{"formula": "W₂MoO₉ (tungsten molybdenum oxide)", "sg": "Cmmm, no. 65", "case": "+1.5% uniaxial strain along [010], other dimensions held", "xc": "vdW-DF2", "computed smallest valence-to-conduction band gap at the same k-point [eV]": 0.927}
{"formula": "ordered Mg₀.₅Cd₀.₅Al₀.₅Ga₁.₅Se₄", "sg": "R3m, no. 160", "xc": "DFT (PBEsol)", "computed smallest valence-to-conduction band gap at the same k-point [eV]": 0.637}